HISS gives a film, in (100) orientation, of HgTlCl (~9 Å thick, indexed on the ordered crystal's axes, outermost Cl replaced by Br) an IP of 5.31 eV.
r2SCAN gives Nb on the vanadium site in wolframite-type InVO$_4$ (1-in-4 replacement) a length of lattice vector a of 4.772 Å, a b-axis length of 5.681 Å, a lattice parameter c of 4.994 Å, an average of the 6 shortest interatomic distances from the doping site of 1.992 Å and a relative change in volume per atom of 2.704 %.